Computed values

| Crystal | Space group | Functional | Result |
|---|---|---|---|
| B2BaIr2 | I4/mmm | r2SCAN+rVV10 | volume 17.5 Å³ per atom |
| NiSc | Pm-3m | DFT (r2SCAN) | density 5.53 g/cm³; cohesive energy 4.79 eV/atom; states at Fermi level 0.646 per eV per atom |
| InNi2Sc2 | P4/mbm | DFT (r2SCAN) | elongation of the equilibrium shape 1; flatness of the equilibrium shape 1.12; share of the equilibrium shape on its main form of face 36 %; mean surface energy of the equilibrium shape 1.46 J/m²; formation energy of a 5 nm particle -0.339 eV per atom; sphericity of the equilibrium shape 0.96 |
| Ni6GeP2 | P-62c | DFT (r2SCAN) | shear modulus 49 GPa; Young's modulus 135 GPa |